Computed values

the product complex of the gas-phase ligand exchange IrCl3 + AlH(CH3)2 → IrHCl2 + Al(CH3)2Cl, triplet
functional: ωB97X-D3(BJ)
Ir-Cl distance (bond that the reaction breaks): 2.65 Å
Ir-Cl Mayer bond order (bond that the reaction breaks): 0.17
Al-H distance (bond that the reaction breaks): 3.64 Å
Al-H Mayer bond order (bond that the reaction breaks): 0.00
Ir-H distance (bond that the reaction forms): 1.55 Å
Ir-H Mayer bond order (bond that the reaction forms): 0.97